{"formula": "LiBaAlSb2", "sg": "I-4m2", "xc": "r²SCAN+rVV10", "volumetric mass density [g/cm^3]": 4.97, "cohesive energy E_c [eV per atom]": 3.47}